| crystal | space group | case | functional | remark | result |
|---|---|---|---|---|---|
| CaH2CdO2Cl2 | P3m1 | neutral cadmium-on-calcium antisite (CdCa), relative to the pure elements, supercell of 32 atoms | PET-OMat-S (machine-learned potential) | - | energy of formation 4.12 eV |
| Y4SiPTeSe | P2/m | - | PBEsol | - | compression modulus 76 GPa |
| SnYCsCl6 | P312 | - | HSE06 | - | computed Eg (direct) 4.868 eV |
| PbCaSrBaSe4 | P2/m | - | HSE06 | - | formation enthalpy -1.81 eV per atom |
| Cu3CsO2 | P-3m1 | nickel on the copper site (NiCu), 1 in every 18 substituted | PBEsol | - | substitution energy 0.46 eV |
| SnGeBi4Te8 | P2/m | 2D form, N = 2 layers | HSEsol | - | ionization potential 5.22 eV |
| V3NbTa4C8 | Pmm2 | - | rMS-RPBEl | - | electronic DOS in a window of about ±0.4 eV centered on the Fermi energy 0.423 states/eV per atom |
| Bi2Ag2O2SSe | P4mm | phosphorus on the selenium site (PSe), 1 in every 4 substituted | optB88-vdW | doubtful: it includes the strain energy of another functional's geometry | substitution energy 1.73 eV |